{"compound": "a free-standing (10-10) film of 6 cation layers cut from wurtzite (P63mc) GaN", "system": "2×1 cell, bare, doped with 1 Al for Ga per 33 Å² cell, dopants in the outermost cation layer", "method": "one-shot HSE06 on r2SCAN+rVV10 orbitals and geometries", "remark": "the same calculation in r2SCAN+rVV10 missed its lab check", "segregation energy from the film's middle (negative if favorable) [eV per Al]": -0.078}
{"compound": "freestanding ZrO2 membrane with (010) faces and 6 cation layers, derived from the polar oIII polymorph (Pca2_1)", "system": "polar along c, 2×1 lateral cell, bare faces, 1 Al for Zr with 1 H at interstitial sites per 54 Å², at the outermost cation layer", "method": "r2SCAN on r2SCAN+rVV10 geometries", "remark": "the same calculation in r2SCAN+rVV10 missed its lab check", "segregation energy from the film's middle (negative if favorable) [eV per Al]": -1.219}